Computed values

formula & symmetry & theory & remark & enthalpy of formation [eV atom⁻¹] & measured \\
\hline
Hf1 S4 Sn1 & P3m1, #156 & MACE-MPA-0+D3(BJ) (machine-learned potential) & - & -1.13 & - \\
HfZr2SnO8 & I-4 & LDA & doubtful: it includes the strain energy of another functional's geometry & -3.44 & - \\
N1 Nb1 Ta1 & P3m1, #156 & PBE & doubtful: it includes the strain energy of another functional's geometry & -0.82 & - \\
Bi1 Sb1 Ti6 & P-6m2, #187 & SevenNet-l3i5 (machine-learned potential) & - & -0.26 & - \\
B4 Fe3 Pt1 & Pm, #6 & BLYP & doubtful: it includes the strain energy of another functional's geometry & -0.01 & - \\
ordered Sn$_{0.5}$Ge$_{0.5}$S & Pmn2$_1$, #31 & rev-vdW-DF2 & - & -0.49 & - \\
Ta2 Zr1 & Fmmm, #69 & PET-OMAD-S (machine-learned potential) & - & 0.08 & - \\
F2 Sr1 & Pnma, #62 & PBEsol & - & -3.90 & F2 Sr1 (Fm-3m): formation enthalpy -290.5 kcal/mol \\